1. Ba2O16Zr7 (R-3), barium on the zirconium site, Wyckoff position 18f (0.0, 0.37, 0.88), at the chemical potential limit most favorable to the defect: r²SCAN with HSE06 band edges (remark: further charges may be stable) formation energy ΔE_f with the Fermi level at the center of the bandgap 2.48 eV
2. O8OsRbV2 (P-1): HSE06 calculated electronic band gap 2.0 eV
3. CuInTeS (I212121): GW (G0W0 from HSE06) calculated smallest direct gap 1.07 eV, calculated E_g (with SOC) 0.98 eV, calculated smallest direct gap including spin–orbit coupling (SOC) 0.98 eV
4. BaBe2F8Hg (C2/m): r2SCAN magnitude of C_Q(Hg) 183 MHz, highest pure quadrupole resonance frequency of mercury 97.7 MHz
5. LaNb7O19 (P321), electron carriers: r²SCAN + SOC Seebeck coefficient at 600 K and a carrier concentration of 1e+18 cm⁻³ -687 μV/K, Seebeck coefficient at 600 K and a carrier concentration of 1e+19 cm⁻³ -488 μV/K, Seebeck coefficient at 600 K and a carrier concentration of 1e+20 cm⁻³ -289 μV/K, Seebeck coefficient at 600 K and a carrier concentration of 1e+21 cm⁻³ -83 μV/K
6. B2BeNa2O5 (C2/c), interstitial boron: r²SCAN with HSE06 band edges (remark: further charges may be stable) trap level E_t − E_v (3+/1+) 3.22 eV, trap depth E_c − E_t (3+/1+) 3.54 eV, trap level E_t − E_v (1+/0) 4.63 eV, trap depth E_c − E_t (1+/0) 2.13 eV, trap level E_t − E_v (0/1-) 4.95 eV, trap depth E_c − E_t (0/1-) 1.81 eV
7. P4/nmm Bi2OS2(001) grown on R-3m Ba3Nb2O8(01-12): r²SCAN+rVV10 with HSE06 band edges valence band discontinuity ΔE_v (positive if higher in the film) 2.35 eV, conduction band discontinuity ΔE_c (positive if higher in the film) -3.18 eV
8. AlPO4 (I-4): r2SCAN largest component of the Pockels tensor 0.57 pm/V, largest product of the cubed refractive index and the Pockels coefficient 1.73 pm/V, largest n³r divided by the dielectric constant along the field 0.47 pm/V
9. Ba2MnPt3Sb4 (P-4m2): r²SCAN + SOC magnetocrystalline anisotropy coefficient -0.055 MJ/m³, MAE -0.083 meV per magnetic atom
10. pyroxene CaGe2O6Zn, aluminum substitutional on germanium: HSE06 trap level E_t − E_v (0/1-) 1.08 eV, trap depth E_c − E_t (0/1-) 3.42 eV
11. InNi14Ta (P4/mmm): r²SCAN + SOC magnetocrystalline anisotropy coefficient 0.34 MJ/m³, MAE 0.096 meV per magnetic atom, anisotropy field 2.0 T, magnetic hardness parameter √(K/(μ₀M_s²)) 1.52, theoretical limit of the magnetic energy product (BH)_max 37 kJ/m³
12. Ca5PSi2 (I4/mcm): r2SCAN total magnetic moment per atom 0.0 Bohr magnetons per atom
13. F7RbVZr (Cmcm): r²SCAN + SOC MAE 0.020 meV per magnetic atom
14. Sc2TiZn (P4/mmm): r²SCAN + SOC magnetocrystalline anisotropy coefficient 0.017 MJ/m³, MAE 0.0082 meV per magnetic atom
15. In3PtSr3 (C2/m): r2SCAN zz component of the Pt electric-field-gradient tensor in its principal axis system -15.9 ×10²¹ V/m², platinum electric field gradient (EFG) asymmetry parameter 0.11
16. Ga2MgSe3Te (P1): r²SCAN+rVV10 Mg RMS displacement per axis at 298 K 0.124 angstrom, Ga RMS displacement per axis at 298 K 0.111 angstrom, Te RMS displacement per axis at 298 K 0.110 angstrom, Se RMS displacement per axis at 298 K 0.111 angstrom
17. c-Hf3N4, zirconium substitutional on hafnium, chemical potential limit: equilibrium with host decomposition phases: r²SCAN with HSE06 band edges formation energy E_f of the defect with charge 0 for a Fermi level at the top of the valence band 0.58 eV
18. C2H10Ce2F10N2 (C2/c), p-type transport: r²SCAN + SOC (remark: The holes are so heavy that they may hop rather than move in bands, which the calculation assumes) (PF/τ)_max (300 K) 4.9 ×10¹⁰ W/(m K² s), (PF/τ)_max (600 K) 5.6 ×10¹⁰ W/(m K² s), (PF/τ)_max (900 K) 5.7 ×10¹⁰ W/(m K² s)
19. NbCoAs2 (Pnma): r2SCAN energy above the convex hull 42 meV/atom
20. AsBiSe3 (P21/m), missing arsenic atom: HSE06 (remark: By its imaginary polar vibration the perfect crystal would distort at 0 K, and these numbers are for the undistorted form) trap level E_t − E_v (1+/3-) 0.36 eV, trap depth E_c − E_t (1+/3-) 0.38 eV
21. CuHO4P (R-3), temp. 300 K: r2SCAN grain-interior phonon thermal conductivity parallel to c at 100 nm grain size 2.5 W/(m·K)
22. Al2AuSc (P4/mmm): r2SCAN zz component of the Au electric-field-gradient tensor in its principal axis system 4.75 ×10²¹ V/m², gold electric field gradient (EFG) asymmetry parameter 0.00
23. PtO2/GeBi2Te4 heterobilayer: HSE06 with a spin-orbit shift calculated E_g(bottom layer) 0.532 eV, calculated E_g(top layer) 3.463 eV
24. amorphous germanium-silicon-tellurium (31 at.% Ge, 39 at.% Si and 30 at.% Te): r²SCAN with HSE06's shift (remark: a learned potential made the glass; this method failed a lab check: Tauc gap, between like materials) calculated optical band gap (Tauc) 0.639 eV
25. AuBi4Rh (P4/mmm), Mössbauer hyperfine parameters of 197Au: r²SCAN+rVV10 electric quadrupole splitting at the gold nucleus -0.20 mm/s, zz component of the Au electric-field-gradient tensor in its principal axis system -1.85 ×10²¹ V/m², gold electric field gradient (EFG) asymmetry parameter 0.00
26. amorphous Fe64Hf19B17: r2SCAN (remark: a learned potential made the glass; the density missed its lab check) mean coordination by solid-angle shells 12.025, mean bond length by solid-angle shells 2.596 Å
27. Ir2Sm5 (C2/c): r2SCAN E_f -0.6 eV per atom
28. NaO8S2Y (P21/m), temp. 300 K: r2SCAN polycrystalline lattice thermal conductivity (100 nm grain size) 1.8 W/(m·K), C_v-weighted anharmonic phonon linewidth as % of frequency 2.9
29. Ca2O10Si2SnTi (P-1), antimony substitutional on tin, under the most favorable growth conditions for the defect: r²SCAN with HSE06 band edges formation energy E_f of the defect with charge 0 for a Fermi level at the top of the valence band 0.64 eV
30. BaO3Pd (P63cm), temp. 300 K: r2SCAN lattice contribution to the thermal conductivity along a within one grain of size 100 nm 1.6 W/(m·K), b-axis κ_ph within one 100 nm crystallite 1.6 W/(m·K), grain-interior phonon thermal conductivity parallel to c at 100 nm grain size 23 W/(m·K)
31. Mo2Se2Te4W (P3m1), electron carriers: HSE06 + SOC peak relaxation-time-normalized power factor at 300 K with S at least 100 μV K⁻¹ in absolute value 5.3 ×10¹⁰ W/(m K² s)
32. Pt4S3Se (P-4m2): HSE06 + SOC undoped conductivity σ along lattice vector a divided by scattering time τ at 600 K 7.6e-06 ×10¹⁸ per Ω m s, intrinsic c-axis conductivity per unit relaxation time (σ_c/τ) at T = 600 K 6.6e-06 ×10¹⁸ per Ω m s